Simulation summary

Compound & Space group & System & Method & Remark & Result \\
\hline
YIr2Si2 & Cmme & - & LAK & - & average DOS within approximately ±0.4 eV of the Fermi level 0.435 states/eV per atom \\
Cu8YMg3 & Cm, #8 & nickel on the copper site (site 1 of 4), 1 in 24 & BEEF-vdW & - & average DOS within approximately ±0.4 eV of the Fermi level 0.464 states/eV per atom \\
Pt4Hf3Si4 & C2/m, #12 & antimony on the silicon site (next to 3 Hf and 6 Pt), 1 in 12 & rev-vdW-DF2 & - & average DOS within approximately ±0.4 eV of the Fermi level 0.340 states/eV per atom \\
InLa2Ge & Amm2, #38 & neutral missing lanthanum atom (next to 4 Ge and 3 In), 28-atom cell & r2SCAN & - & average DOS within approximately ±0.4 eV of the Fermi level 0.750 states/eV per atom \\
AlGa3Zr3 & C2/m, #12 & - & r2SCAN & - & average DOS within approximately ±0.4 eV of the Fermi level 0.462 states/eV per atom \\
ZrHf5N5 & C2/m, #12 & - & vdW-DF2 & - & average DOS within approximately ±0.4 eV of the Fermi level 0.357 states/eV per atom \\
ZnAu2Sc & Fm-3m, #225 & - & LDA+SOC & - & average DOS within approximately ±0.4 eV of the Fermi level 0.440 states/eV per atom \\
Cr2Ta4C3 & P3m1, #156 & - & PBEsol & - & average DOS within approximately ±0.4 eV of the Fermi level 0.429 states/eV per atom \\
hafnium triselenide (HfSe3) & P21/m, #11 & cerium on the hafnium site, 1 in 8 & rVV10 & doubtful: the average over energy may be far from the value at the Fermi level itself, and can even change the other way & average DOS within approximately ±0.4 eV of the Fermi level 0.223 states/eV per atom \\
NpSbSe & P4/nmm, #129 & - & LDA & - & average DOS within approximately ±0.4 eV of the Fermi level 2.155 states/eV per atom; spin polarization near E_F 89.25 %; largest local magnetic moment (spin contribution) 3.504 Bohr magnetons \\
Al4RhMg2Ge2 & C2/m, #12 & zinc on the aluminum site, 1 in 16 & BLYP & - & average DOS within approximately ±0.4 eV of the Fermi level 0.212 states/eV per atom \\
Al4Ni2RhRu & P4/mmm, #123 & - & WC & - & average DOS within approximately ±0.4 eV of the Fermi level 0.445 states/eV per atom \\
Sc3SnN2 & P63/mmc & P substituting for N, 1 in 12 & PBEsol & - & average DOS within approximately ±0.4 eV of the Fermi level 0.262 states/eV per atom \\
Pt3IrGe4 & Pm, #6 & neutral iridium-on-platinum antisite defect (site 2 of 3), 32-atom cell & HSE06 & - & average DOS within approximately ±0.4 eV of the Fermi level 0.206 states/eV per atom \\
AuCu2InS4 & I-42m & - & mBEEF & doubtful: the average over energy may be far from the value at the Fermi level itself, and can even change the other way & average DOS within approximately ±0.4 eV of the Fermi level 0.586 states/eV per atom \\
NiMnCaP2 & I-4m2, #119 & neutral missing phosphorus atom, 25-atom cell & LDA & - & average DOS within approximately ±0.4 eV of the Fermi level 0.609 states/eV per atom; spin polarization near E_F -1.48 %; net spin magnetic moment per cell 5.228 Bohr magnetons; largest local magnetic moment (spin contribution) 3.152 Bohr magnetons \\
V3Cr2W3 & Fmmm & - & PBEsol & - & average DOS within approximately ±0.4 eV of the Fermi level 0.750 states/eV per atom; excess enthalpy over a mechanical mixture of Im-3m V3W5 and Im-3m V3Cr5 53.08 meV/atom \\
InLa7 & Fm-3m, #225 & gallium on the indium site, 1 in 4 & BEEF-vdW & - & average DOS within approximately ±0.4 eV of the Fermi level 1.592 states/eV per atom \\
Na16Ba6N & Im-3m & neutral Ba-on-Na antisite (6-fold site), 46-atom cell & HSE06 & - & average DOS within approximately ±0.4 eV of the Fermi level 0.682 states/eV per atom \\
CoPdZn6 & P4/mmm & neutral Co vacancy, 32-atom cell & PBEsol & - & average DOS within approximately ±0.4 eV of the Fermi level 0.433 states/eV per atom \\
In3Ga3S8 & Imm2 & neutral In vacancy (6-fold site), 28-atom cell & HISS & - & average DOS within approximately ±0.4 eV of the Fermi level 0.095 states/eV per atom \\
Al5W & P6322, #182 & rhenium on the aluminum site (site 2 of 3), 10% Re & r2SCAN & - & average DOS within approximately ±0.4 eV of the Fermi level 0.336 states/eV per atom \\
Cu6Ag & R-3, #148 & zinc on the silver site, 1 in 4 & r2SCAN & - & average DOS within approximately ±0.4 eV of the Fermi level 0.282 states/eV per atom \\
VMo3Ga2C2 & P3m1 & neutral C-on-Ga antisite (next to 6 Ga and 6 Mo), 32-atom cell & PBEsol & - & average DOS within approximately ±0.4 eV of the Fermi level 0.573 states/eV per atom \\
Ag3Pd & P63/mmc, #194 & zinc on the silver site, 1 in 18 & r2SCAN & - & average DOS within approximately ±0.4 eV of the Fermi level 0.243 states/eV per atom \\
damiaoite (In2Pt) & - & tantalum on the indium site, 12.5% Ta & r2SCAN-L & doubtful: the k-mesh, or the interpolation on it, may be too coarse & average DOS within approximately ±0.4 eV of the Fermi level 0.415 states/eV per atom \\
ordered Sn0.4375Ge0.375Si0.1875 & P3m1, #156 & neutral missing tin atom (site 6 of 7), 48-atom cell & HISS & - & average DOS within approximately ±0.4 eV of the Fermi level 0.130 states/eV per atom \\
Bi4YLa3 & Cmmm, #65 & - & BLYP & - & average DOS within approximately ±0.4 eV of the Fermi level 0.173 states/eV per atom \\
Ag2PdSc3 & P4/mmm, #123 & neutral missing palladium atom, 24-atom cell & PBEsol & - & average DOS within approximately ±0.4 eV of the Fermi level 0.973 states/eV per atom \\
Hf2Ti2Se5Te3 & Pm & - & rVV10 & - & average DOS within approximately ±0.4 eV of the Fermi level 0.411 states/eV per atom \\
BaCaMn2O5 & P4/mmm & Bi substituting for Ca, 1 in 4 & r2SCAN+rVV10 & not the ground state & average DOS within approximately ±0.4 eV of the Fermi level 0.173 states/eV per atom; spin polarization near E_F 99.74 %; net spin magnetic moment per cell 33 Bohr magnetons; largest local magnetic moment (spin contribution) 3.527 Bohr magnetons \\
W2NbC3 & P-6m2, #187 & - & N12 & - & average DOS within approximately ±0.4 eV of the Fermi level 0.383 states/eV per atom \\